Computed values

Calculations on mercury thallium lead bromide (HgTl₂PbBr₄) (C2/m) with r2SCAN+SOC yield a volume of 34.2 Å³ per atom.
Calculations on Na₂HgGeSSe₃ (Cm) with DFT-r2SCAN (remark: doubtful) yield a hole effective mass mh* harmonically averaged over directions of 1.002 m_e.
With DFT-r2SCAN, we obtain for Al2BP3 (P3m1) (at 6 GPa) a calculated energy gap of 1.15 eV.
Calculations on barium zinc bismuth phosphide (Ba₂Zn₄Bi₃P) (C222) ((001) biaxial strain, ε = -1.5%) with DFT-PBEsol yield a mean biaxial stress (tension positive) of -1.777 GPa.
With DFT-r2SCAN, we obtain for the Mg-Sc-Pt compound MgScPt (Cmcm) (-4.5% (001) biaxial strain, out-of-plane dimension fixed) a N(E) within ~0.2 eV of EF of 0.562 states/eV per atom, a strain-induced change in total energy of 67.50 meV atom⁻¹ and a mean biaxial stress (tension positive) of -14.27 GPa.
Calculations on Ba₆Se₃TeS₂ (C2/m) with DFT-r2SCAN yield a volume of 36.7 Å³ per atom.
With MACE-MPA-0 (machine-learned potential), we obtain for zirconium titanium niobium nitride (ZrTiNbN₃) (Imm2) a heat of formation of -1.47 eV per atom.
With DFT-PBEsol, we obtain for CuSi₂P₃ (Imm2) (under 12 GPa pressure) a volume of 16.1 Å³ per atom.